Computed values

atomic fluorine adsorbed on the Ni–Si-terminated (010) surface of NiSi, a, b, c labelled so that b < a < c, 1.7 F atoms per square nanometre, lowest-energy site by rev-vdW-DF2 => vibrational frequency of F in the fixed host (lowest of three modes) 112 cm⁻¹, vibrational frequency of F in the fixed host (middle of three modes) 141 cm⁻¹, vibrational frequency of F in the fixed host (highest of three modes) 599 cm⁻¹